Simulation summary

- hafnium zirconium tungsten oxide (HfZrW4O16) (C2/m): r2SCAN+D3(BJ) (remark: doubtful: it includes the strain energy of another functional's geometry) excess enthalpy over a mechanical mixture of C2/m ZrW2O8 and C2/m HfW2O8 0.105 meV per atom